alpha-quartz SiO2 (P3221), (0001) surface, 7.3 Å film by CHGNet 0.3.0 (machine-learned potential) => specific surface energy 2.10 J m-2; vs observed: SiO2 (quartz, P3121): mean surface energy 0.78 J/m² (powder)
AlB2-type yttrium diboride (No. 191) by PBEsol => B_0 173 GPa